Computed values

rhombohedral NiTi3V2(PO4)6 in R3; r²SCAN+U (remark: without LO-TO splitting); highest optical phonon frequency at Γ 1270 cm-1
SrCa(O2)2 in C2; r²SCAN (remark: without LO-TO splitting); highest optical phonon frequency at Γ 885 cm-1
rhombohedral Y2MgSnO6 in R3; r²SCAN (remark: without LO-TO splitting); highest optical phonon frequency at Γ 639 cm-1
trigonal SrMg2F6 in P-31m; r²SCAN (remark: without LO-TO splitting); highest optical phonon frequency at Γ 472 cm-1
RbUO3 in Pm-3m; r²SCAN+U (remark: without LO-TO splitting); highest optical phonon frequency at Γ 400 cm-1
orthorhombic YAsTe in Pnma; r²SCAN+rVV10 (remark: without LO-TO splitting); highest optical phonon frequency at Γ 231 cm-1
monoclinic Sr2Ag(BO3)2 in C2/m; r²SCAN (remark: without LO-TO splitting); highest optical phonon frequency at Γ 1341 cm-1
tetragonal Hf2Ni2AlSb in I-42d; r²SCAN (remark: without LO-TO splitting); highest optical phonon frequency at Γ 329 cm-1
orthorhombic YMoB4 in Pbam; r²SCAN (remark: without LO-TO splitting); highest optical phonon frequency at Γ 870 cm-1
orthorhombic Rb2AgCdBr5 in Cmc21; r²SCAN+rVV10 (remark: without LO-TO splitting); highest optical phonon frequency at Γ 179 cm-1
MgMoO4 in I41/amd; r²SCAN (remark: has imaginary modes; without LO-TO splitting); highest optical phonon frequency at Γ 964 cm-1
monoclinic Li10PbSi2O10 in C2/m; r²SCAN (remark: without LO-TO splitting); highest optical phonon frequency at Γ 990 cm-1
monoclinic RbCu3S2 in C2/m; r²SCAN (remark: without LO-TO splitting); highest optical phonon frequency at Γ 322 cm-1
Mn2Te3O8 in C2/c; r²SCAN+U (remark: without LO-TO splitting); highest optical phonon frequency at Γ 755 cm-1
orthorhombic Ba2ZrOSe3 in Immm; r²SCAN+rVV10 (remark: has imaginary modes; without LO-TO splitting); highest optical phonon frequency at Γ 261 cm-1
monoclinic Nb2Te3 in C2/m; r²SCAN+rVV10 (remark: without LO-TO splitting); highest optical phonon frequency at Γ 247 cm-1
YB3O6 in Ibam; r²SCAN (remark: without LO-TO splitting); highest optical phonon frequency at Γ 1418 cm-1
orthorhombic AgB3O5 in Pna21; r²SCAN (remark: without LO-TO splitting); highest optical phonon frequency at Γ 1489 cm-1
TlTmSe2 in R-3m; r²SCAN+rVV10 (remark: without LO-TO splitting); highest optical phonon frequency at Γ 170 cm-1
trigonal ZnPtSbO6 in P-31c; r²SCAN (remark: without LO-TO splitting); highest optical phonon frequency at Γ 656 cm-1
hexagonal Zr4Al3 in P6/mmm; r²SCAN (remark: without LO-TO splitting); highest optical phonon frequency at Γ 388 cm-1
monoclinic LiVO2 in C2/m; r²SCAN+U (remark: without LO-TO splitting); highest optical phonon frequency at Γ 595 cm-1
orthorhombic Ca2BiTaO6 in Cmc21; r²SCAN (remark: without LO-TO splitting); highest optical phonon frequency at Γ 865 cm-1
tetragonal Ti3B2 in P4/mbm; r²SCAN (remark: without LO-TO splitting); highest optical phonon frequency at Γ 733 cm-1
rhombohedral barium hexafluoronickelate(IV) in R-3m; r²SCAN+U (remark: has imaginary modes; without LO-TO splitting); highest optical phonon frequency at Γ 634 cm-1
Cu2GeTe3 in Imm2; r²SCAN+rVV10 (remark: without LO-TO splitting); highest optical phonon frequency at Γ 225 cm-1
orthorhombic AgCuZrS3 in Cmcm; r²SCAN (remark: without LO-TO splitting); highest optical phonon frequency at Γ 332 cm-1
rhombohedral Li3Y3HfS8 in R-3m; r²SCAN (remark: without LO-TO splitting); highest optical phonon frequency at Γ 319 cm-1
G-phase Zr6Co7Al16; r²SCAN (remark: without LO-TO splitting); highest optical phonon frequency at Γ 400 cm-1
monoclinic NdGeBO5 in P21/c; r²SCAN (remark: without LO-TO splitting); highest optical phonon frequency at Γ 1112 cm-1
hexagonal K4Au6S5 in P-62c; r²SCAN+rVV10 (remark: without LO-TO splitting); highest optical phonon frequency at Γ 360 cm-1
orthorhombic SnGe2Te3 in Immm; r²SCAN+rVV10 (remark: has imaginary modes; without LO-TO splitting); highest optical phonon frequency at Γ 134 cm-1